{"compound": "MgV2Te3", "space_group": "Cmc21", "method": "r2SCAN+rVV10", "heat of formation [eV/atom]": -0.7}
{"compound": "Ag3PO4", "space_group": "#8", "method": "LDA", "heat of formation [eV/atom]": -1.2, "measured": "Ag3PO4 (cubic, P-43n): formation enthalpy = -990 kJ/mol (298 K)"}
{"compound": "SrPbMn2O6", "space_group": "Imma", "method": "r2SCAN+U", "heat of formation [eV/atom]": -1.9}
{"compound": "alpha-Fe2O3", "space_group": "R-3c", "method": "r2SCAN", "heat of formation [eV/atom]": -1.7, "measured": "formation enthalpy = -1.708 eV/atom"}